Calculated properties

W<sub>2</sub>TiCuAl<sub>8</sub> (P312)
functional: r²SCAN
density: 6.390 g cm⁻³
mean NN distance: 2.670 angstrom
lattice constant a: 4.893 angstrom
lattice constant c: 8.710 angstrom
mean bond length between the Ti site and its 12 nearest neighbours: 2.818 angstrom

AgZnGe (F-43m)
functional: r²SCAN
density: 7.247 g cm⁻³
mean NN distance: 2.635 angstrom
lattice constant a: 6.086 angstrom
mean bond length between the Ag site and its 8 nearest neighbours: 2.635 angstrom

RbGaSbH (P3m1)
functional: r²SCAN
density: 4.369 g cm⁻³
mean NN distance: 2.169 angstrom
lattice constant a: 4.397 angstrom
lattice constant c: 6.309 angstrom
mean bond length between the Rb site and its 3 nearest neighbours: 2.727 angstrom

LiHTe (Ama2)
functional: r²SCAN
density: 3.189 g cm⁻³
mean NN distance: 2.054 angstrom
lattice constant a: 6.804 angstrom
cell parameter along the b axis: 6.492 angstrom
lattice constant c: 6.391 angstrom
mean first-shell distance ⟨R⟩ for the Te site: 1.662 angstrom

Ag3Au2Zn (P4/mmm)
functional: r²SCAN
density: 12.74 g cm⁻³
mean NN distance: 2.803 angstrom
lattice constant a: 3.418 angstrom
lattice constant c: 8.732 angstrom
mean bond length between the Ag site and its 14 nearest neighbours: 3.005 angstrom

KRbCaZn<sub>2</sub>Se<sub>4</sub> (Cm)
functional: r²SCAN
density: 4.095 g cm⁻³
mean NN distance: 2.712 angstrom
lattice constant a: 15.84 angstrom
cell parameter along the b axis: 4.139 angstrom
lattice constant c: 8.024 angstrom
conventional unit-cell parameter β: 109.6 degrees

ZnHOF (Cm)
functional: r²SCAN
density: 4.166 g cm⁻³
mean NN distance: 1.415 angstrom
average distance between Zn and its 6 nearest neighbours: 2.088 angstrom

CaMnF<sub>6</sub> (R-3m)
functional: HSE06
density: 3.686 g cm⁻³
mean NN distance: 1.899 angstrom
lattice constant a: 7.024 angstrom
lattice constant c: 6.612 angstrom
mean bond length between the Ca site and its 12 nearest neighbours: 2.631 angstrom
experimental value: CaMnF6 (LiSbF6 type, R-3): density 3.07 g/cm³ (powder, X-ray density)

Cd5Ag (P-6m2)
functional: r²SCAN
density: 9.076 g cm⁻³
mean NN distance: 2.981 angstrom
lattice constant a: 3.133 angstrom
mean bond length between the Cd site and its 12 nearest neighbours: 3.082 angstrom

ruthenium monosilicide (RuSi) (Pnma)
functional: PBEsol
density: 8.070 g cm⁻³
mean NN distance: 2.436 angstrom
lattice constant a: 5.739 angstrom
cell parameter along the b axis: 2.933 angstrom
lattice constant c: 6.315 angstrom
mean bond length between the Ru site and its 10 nearest neighbours: 2.632 angstrom
experimental value: RuSi (cubic): density 8.3 g/cm³ (from unit cell size, the other of two cubic modifications, X-ray powder diffraction)

Ir<sub>4</sub>NbV<sub>3</sub> (I4/mmm)
functional: r²SCAN
density: 14.79 g cm⁻³
mean NN distance: 2.697 angstrom
lattice constant a: 5.544 angstrom
lattice constant c: 7.412 angstrom
mean bond length between the Ir site and its 12 nearest neighbours: 2.722 angstrom

Y<sub>2</sub>TeH<sub>4</sub> (R-3m)
functional: r²SCAN
density: 5.305 g cm⁻³
mean NN distance: 2.353 angstrom
lattice constant a: 3.846 angstrom
lattice constant c: 22.69 angstrom
mean bond length between the Te site and its 14 nearest neighbours: 3.164 angstrom

Ag<sub>3</sub>HF<sub>2</sub> (P-3m1)
functional: r²SCAN
density: 7.755 g cm⁻³
mean NN distance: 2.302 angstrom
lattice constant a: 3.186 angstrom
lattice constant c: 8.833 angstrom
mean bond length between the Ag site and its 6 nearest neighbours: 2.367 angstrom

Ti<sub>3</sub>Nb<sub>2</sub>Au (P4/mmm)
functional: PBEsol
density: 8.753 g cm⁻³
mean NN distance: 2.771 angstrom
lattice constant a: 3.242 angstrom
lattice constant c: 9.501 angstrom
mean bond length between the Au site and its 8 nearest neighbours: 2.807 angstrom

Zn<sub>6</sub>SSe<sub>5</sub> (P3m1)
functional: r²SCAN
density: 5.103 g cm⁻³
mean NN distance: 2.421 angstrom
lattice constant a: 3.968 angstrom
lattice constant c: 19.55 angstrom
mean bond length between the Zn site and its 4 nearest neighbours: 2.435 angstrom

HgGa<sub>4</sub>P<sub>4</sub>Se (R3m)
functional: r²SCAN
density: 5.226 g cm⁻³
mean NN distance: 2.380 angstrom
lattice constant a: 3.904 angstrom
lattice constant c: 49.27 angstrom
mean bond length between the P site and its 4 nearest neighbours: 2.380 angstrom